DFT results

crystal & space group & system & method & remark & result \\
\hline
Ca3F2Sn & Cmcm, orthorhombic & -0.8% biaxial strain in the (001) plane & HSE06 & - & calculated smallest direct gap 1.449 eV \\
ordered In0.5Ga1.5Sb & P-3m1, trigonal & - & r²SCAN & - & calculated band gap 0.00 eV \\
Br4I2K2Te & I4/m, tetragonal & +3% biaxial strain in the (001) plane, other dimensions held & PBEsol & - & calculated smallest direct gap 2.174 eV \\
Mg2Cd2Hg2TeS5 & C2 & +3% uniaxial strain along [010] & r²SCAN & - & volume 26.3 Å³/atom \\
Ag2CdGeSe2Te2 & C2, monoclinic & -1% uniaxial strain along [010] & PBEsol & - & lowest optical phonon at the zone centre (negative if imaginary) 27.66 cm⁻¹ \\
In6LiZr & P4/mmm, tetragonal & - & LDA & - & density of states within about 0.2 eV of the Fermi level 0.376 states/eV per atom \\
FeMgO2 & I4_1/amd, tetragonal & - & PBEsol & - & bulk modulus 171 GPa \\
Bi4CdGa4Te & R3m, rhombohedral & -1.5% biaxial strain in the (11-20) plane & HISS+SOC & - & energy relative to the unstrained cell 4.699 meV/atom; mean in-plane stress, positive in tension -1.533 GPa \\
In3PSeTe3Zn & P1, triclinic & - & LDA & doubtful: it includes the strain energy of another functional's geometry & energy of formation -0.35 eV/atom \\
BiLa3O12Sc4 & P1, triclinic & -1% biaxial strain in the (001) plane & r²SCAN & without LO-TO splitting & top optical phonon 704 cm-1 \\
Nb5Zn & P-62m, hexagonal & - & HSE06 & - & density of states within about 0.2 eV of the Fermi level 0.985 states/eV per atom \\
CdI2-type zirconium diselenide & - & - & r²SCAN+D3(BJ) & - & volume 25.5 Å³/atom \\
ε-Au3In & - & -0.75% biaxial strain in the (001) plane & HSE06 & - & calculated band gap 0.00 eV \\
Ag2AlCu2 & I4/mmm, tetragonal & - & PET-MAD-S 1.6 (machine-learned potential) & - & bulk modulus 107 GPa \\
In2Ni & Fm-3m, cubic & - & PBEsol & - & highest zone-centre vibration of the computed cell 199.1 cm⁻¹ \\
BaZnIn & C2/m & - & PBEsol & - & bulk modulus 31 GPa \\